Calculated properties

Task: estimate the PET-OMat-S (machine-learned potential) result for Nb₄Pd₃Pt₉ in Cm, no. 8.
Answer: bulk modulus B 232 GPa

Q: What does BEEF-vdW give for RhCo in P4/mmm, no. 123?
A: The bulk modulus B is 186 GPa.

Task: estimate the PBEsol result for Fe₂Ni₅ in R3̄m, no. 166.
Answer: bulk modulus B 212 GPa

Q: What does PET-OMat-S+D3(BJ) (machine-learned potential) give for Sr₂SCl₂ in C2/m, no. 12?
A: The bulk modulus B is 24 GPa.

Task: estimate the PBEsol result for La₂Zn₂AlIn in Cm, no. 8.
Answer: bulk modulus B 59 GPa

Task: estimate the r2SCAN result for Ag2Al2STe3 in C2.
Answer: bulk modulus B 50 GPa

Task: estimate the PBEsol result for Mg₂Hg₂SeTe₃ in Pm, no. 6.
Answer: bulk modulus B 40 GPa

Task: estimate the r2SCAN result for LaY3Si4 in Amm2.
Answer: bulk modulus B 82 GPa